Simulation summary

We ran RS-DDH on ordered CdSe₀.₅Te₀.₅ (space group No. 156) and found that its calculated lowest direct bandgap is 1.088 eV. We ran LDA on U₂RhC₂ (space group No. 139) and found that its heat of formation is -0.21 eV atom⁻¹. We ran GGA-PBEsol on V₈CrW (space group No. 12) and found that its bulk modulus K is 216 GPa. We ran WC on Ag₂InBS₄ (space group No. 82) and found that its calculated bandgap energy is 0.95 eV.